crystal & symmetry & case & theory & calculated energy band gap [eV] \\
\hline
CaMoN$_2$ & P6$_3$/mmc, No. 194 & - & PBEsol+U & 0.00 \\
GaInSSe & P3m1, No. 156 & - & vdW-DF3-opt1 & 0.36 \\
CsRbSSb$_2$Te$_3$ & P1, No. 1 & - & DFT-PBEsol & 1.03 \\
Cl$_6$K$_3$Sc & R$\bar{3}$, No. 148 & - & hybrid DFT (HSE06) & 5.85 \\
CGaHf$_2$ & R3m, No. 160 & - & HSEsol & 0.00 \\
Bi2SO6 & Ccce & - & GW (G0W0@HSE06) & 4.11 \\
In$_4$MgO$_8$Zn & R3m, No. 160 & - & hybrid DFT (HSE06) & 2.83 \\
Br$_6$IrLiRb$_2$ & P$\bar{3}$m1, No. 164 & (11$\bar{2}$0) plane strained biaxially by +2.4%, remaining dimensions unchanged & rev-vdW-DF2 & 1.48 \\
MgZn5S4Se2 & P3m1 & - & hybrid DFT (HSE06) & 2.78 \\
N$_3$NbTa$_2$ & Amm2, No. 38 & - & DFT (LDA) & 0.00 \\
Br$_2$Cs$_3$N$_6$Rb & P4, No. 75 & lattice fixed to that of Cs$_3$RbN$_6$I$_2$ & DD-RSH-CAM & 7.02 \\
AgAsCl$_6$Rb & C2, No. 5 & - & DFT (r2SCAN) & 0.00 \\